{"formula": "low-density amorphous InGaZnO4 (4.75 g/cm³)", "case": "Zn atom (with a share of the trapped electrons; neighbours O at 1.96, 1.98 and 2.12 Å; nearest metal In at 2.58 Å; 1.74 Å from the defect) at an O vacancy (charge 0; the missing O was bonded to 1 In, 1 Ga and 1 Zn; nearest metals In at 1.5 Å, Zn at 1.7 Å, Ga at 2.7 Å, Zn at 2.9 Å and Zn at 3.5 Å)", "xc": "LAK on r2SCAN geometries", "remark": "such values missed their lab check; a learned potential made the glass; includes a lasting rearrangement of the glass", "quadrupole coupling C_Q of ⁶⁷Zn [MHz]": 16.1, "field-gradient asymmetry η": 0.72}
{"formula": "Ir", "case": "diffusion of interstitial C, path: the lowest for long-range travel", "xc": "DFT (PBEsol)", "remark": "this method missed its lab check", "migration volume (positive if pressure raises the barrier) [Å³]": 2.7, "slope of the migration barrier with tensile biaxial strain in the (111) plane (minimum over orientations) [meV/%]": -311, "slope of the migration barrier with tensile biaxial strain in the (111) plane (maximum over orientations) [meV/%]": -23, "slope of the migration barrier with tensile strain under uniaxial stress along [100] [meV/%]": -28}
{"formula": "CH3C(CH3)C(CH3)CH3 adsorbate on Ru(0001)", "xc": "optB88-vdW//rev-vdW-DF2", "remark": "the same calculation in rev-vdW-DF2 missed its lab check on binding energies", "harmonic free energy of adsorption at 10 Pa (200 °C) [eV]": 0.21, "harmonic free energy of adsorption at 10 Pa (300 °C) [eV]": 0.50, "harmonic free energy of adsorption at 10 Pa (400 °C) [eV]": 0.79}
{"formula": "amorphous SiO2 with a surface OH density of 4.1 nm⁻²", "case": "etch step (*O)3SiF + Cl2(g) → (*O)2SiClF + *OCl (Cl2 breaking the Si-O back bond), attack on the 1.63 Å bond of the Si with pre-reaction bonds to F (1.58 Å) and O (1.60, 1.61, 1.63 Å), in a cell of 1.45 nm²", "xc": "RPBE//r2SCAN+rVV10", "remark": "not checked against measurements; one patch of a glass that a learned potential made; one site of one small amorphous model; the reference surface relaxed to a lower form; the surface is metastable, as it has a lower form", "adsorption energy before reaction (negative if bound) [eV]": 0.17, "reaction energy (from the separated reactants to the product) [eV]": 0.84, "reaction energy (from the separated reactants to the product, at the best site found) [eV]": 0.39}
{"formula": "amorphous In-Ga-Zn-O (In:Ga:Zn = 4:2:3)", "case": "O atom (bonded to 3 In and 1 Zn; 2.89 Å from the defect) at an O vacancy holding one H (charge +1; as H on metal; the missing O was bonded to 1 In, 1 Ga and 1 Zn; nearest metals Ga at 1.8 Å, In at 2.1 Å, Zn at 2.4 Å, In at 3.2 Å and Zn at 3.3 Å)", "xc": "HSE06 on r2SCAN geometries", "remark": "such values missed their lab check; a learned potential made the glass", "quadrupole coupling C_Q of ¹⁷O [MHz]": -1.42}
{"formula": "manganese-doped Hf0.5Zr0.5O2 in the polar Pca2_1 phase, Mn on 3.12% of cation sites with compensating V_O on 1.56% of O sites", "case": "stress-free, single Zr16Hf15MnO63 special quasirandom structure, lowest-barrier path found without constraints for polarization reversal in 32 formula units", "xc": "DFT (r2SCAN)", "remark": "not checked against measurements", "switching barrier [meV per formula unit]": 47.5}
{"formula": "substrate-free HfO2 film 6 cation layers thick, cut parallel to the (110) plane of the tetragonal P42/nmc crystal", "case": "indices based on a 3.6 × 3.6 × 5.2 Å unit cell, +1.5% in-plane biaxial strain, no adsorbates, symmetry imposed", "xc": "r2SCAN on r2SCAN+rVV10 geometries", "remark": "not checked against measurements; keeps its phase only while its symmetry is held", "surface energy (mean of both faces, relative to the equally strained crystal) [J/m2]": 2.1, "energy relative to the bulk monoclinic (P21/c) phase without strain [meV per cation]": 746.0, "magnitude of the difference between its faces' vacuum levels [eV]": 0.00}
{"formula": "the gas-phase reaction Ga(SiH3)3 → Ga(SiH3)2 + SiH3", "xc": "r2SCAN-D4//PBE0-D3(BJ)", "remark": "not checked against measurements", "bond dissociation enthalpy at 298 K [kJ/mol]": 258.4}
{"formula": "gas-phase dissociative ionization e⁻ + CoCp(NH3) → Co(NH3)⁺ + Cp + 2 e⁻", "xc": "r2SCAN-D4//ωB97X-D3(BJ)", "remark": "not checked against measurements", "thermochemical threshold energy at 0 K [eV]": 9.71}
{"formula": "an O vacancy with added SH near the interface of amorphous Al2O3 on amorphous InGaZnO4", "case": "0.2 Å into the amorphous InGaZnO4 from interface 1", "xc": "HISS", "remark": "one site in one model; a lower structure may be missing; the passivant doesn't stay bonded at the defect; not checked against measurements", "passivation reaction energy (negative if exothermic) exchanging atoms with orthorhombic S8 and H2 molecules (Fermi level at mid-gap of amorphous InGaZnO4) [eV]": -1.19, "passivation reaction energy (negative if exothermic) from H2S, releasing 1/2 H2 (Fermi level at mid-gap of amorphous InGaZnO4) [eV]": -0.70}
{"formula": "the gas-phase dissociative electron attachment e⁻ + CFBrI2 → CBrI2 + F⁻", "xc": "PBE0-D3(BJ)//ωB97X-D3(BJ)", "remark": "not checked against measurements", "thermochemical threshold energy at 0 K [eV]": 0.93}
{"formula": "tetragonal Ru2Al3", "sg": "I4/mmm", "xc": "DFT (PBEsol)", "remark": "not checked against measurements", "squared Drude plasma energy (along a) [eV²]": 23.4, "squared Drude plasma energy (along c) [eV²]": 8.98}